gas-phase dissociative ionization e⁻ + Ru(EtCp)Et(CO) → RuEt(CO) + EtCp⁺ + 2 e⁻; B2GP-PLYP-D3(BJ)//ωB97X-D3(BJ) (remark: not checked against measurements; a ground state's spin is unsure); thermochemical onset at 0 K 12.27 eV
the gas-phase dissociative ionization e⁻ + TeH(NHMe) → Te(NHMe) + H⁺ + 2 e⁻; B2GP-PLYP-D3(BJ)//ωB97X-D3(BJ) (remark: not checked against measurements); thermochemical onset at 0 K 16.02 eV
the gas-phase dissociative ionization e⁻ + Ta(NtBu)(NH2) → Ta(NH2)⁺ + NtBu + 2 e⁻; ωB97M-V//ωB97X-D3(BJ) (remark: not checked against measurements; a ground state's spin is unsure); thermochemical onset at 0 K 12.73 eV
the gas-phase dissociative ionization e⁻ + C3H6 → CH3CCH2 + H⁺ + 2 e⁻, parent molecule: propene; B2GP-PLYP-D3(BJ)//ωB97X-D3(BJ) (remark: this method's mean absolute error is over its lab check's limit); thermochemical onset at 0 K 18.08 eV
gas-phase dissociative electron attachment e⁻ + Zr(NEt2) → Zr + NEt2⁻; B2GP-PLYP-D3(BJ)//ωB97X-D3(BJ) (remark: not checked against measurements; a ground state's spin is unsure; an atom's spin-orbit lowering may be too small); thermochemical onset at 0 K 2.84 eV
gas-phase dissociative ionization e⁻ + Co(acac) → Co⁺ + acac + 2 e⁻, acac: acetylacetonato; B2GP-PLYP-D3(BJ)//ωB97X-D3(BJ) (remark: not checked against measurements; spin-contaminated; an electronic state is unsure); thermochemical onset at 0 K 10.69 eV
gas-phase DEA pathway of SnH2(C2H4) with SnH2⁻ as the ionic fragment and C2H4 as the neutral fragment; r2SCAN-D4//ωB97X-D3(BJ) (remark: not checked against measurements); thermochemical onset at 0 K -0.66 eV
gas-phase ion-pair dissociation e⁻ + HfOBr2 → HfBr2⁺ + O⁻ + e⁻; B2GP-PLYP-D3(BJ)//ωB97X-D3(BJ) (remark: not checked against measurements); thermochemical onset at 0 K 13.37 eV
the gas-phase dissociative electron attachment e⁻ + SiH(OSiH3) → SiH⁻ + SiH3O; PBE0-D3(BJ)//ωB97X-D3(BJ) (remark: not checked against measurements); thermochemical onset at 0 K 3.72 eV
gas-phase EI fragmentation SnH3(SH) + e⁻ → [SnH2(SH)]⁺ + H + 2e⁻; CCSD(T)//ωB97X-D3(BJ) (remark: not checked against measurements); thermochemical onset at 0 K 10.41 eV
gas-phase dissociative ionization e⁻ + GaH2(OMe) → GaH2 + OCH3⁺ (rearranged) + 2 e⁻; PBE0-D3(BJ)//ωB97X-D3(BJ) (remark: not checked against measurements); thermochemical onset at 0 K 11.16 eV
loss of F⁻ from AlF2Br on gas-phase electron attachment to leave neutral AlFBr; r2SCAN-D4//ωB97X-D3(BJ) (remark: not checked against measurements); thermochemical onset at 0 K 3.15 eV
gas-phase negative ion formation via e⁻ + ReO3Br → ReO2Br⁻ + O; r2SCAN-D4//ωB97X-D3(BJ) (remark: not checked against measurements); thermochemical onset at 0 K 4.00 eV
the gas-phase dissociative electron attachment e⁻ + MgCl(OtBu) → Mg(OtBu)⁻ + Cl; PBE0-D3(BJ)//ωB97X-D3(BJ) (remark: not checked against measurements); thermochemical onset at 0 K 3.44 eV
gas-phase dissociative ionization e⁻ + MgH(tBu) → Mg(tBu) + H⁺ + 2 e⁻; B2GP-PLYP-D3(BJ)//ωB97X-D3(BJ) (remark: not checked against measurements); thermochemical onset at 0 K 16.32 eV
gas-phase dissociative ionization e⁻ + In(C5Me5) → In⁺ + C5Me5 + 2 e⁻; PBE0-D3(BJ)//ωB97X-D3(BJ) (remark: not checked against measurements); thermochemical onset at 0 K 8.58 eV